Computed values

* C1 Ta1 Ti2 in P63/mmc: rev-vdW-DF2 density of states within about 0.2 eV of the Fermi energy 0.937 states/eV per atom